{"compound": "rocksalt HfC", "system": "-1% strain applied along the [001] axis", "method": "MACE-MPA-0 (machine-learned potential)", "lowest Γ-point phonon frequency excluding acoustic modes (imaginary reported as negative) [cm-1]": 382.2}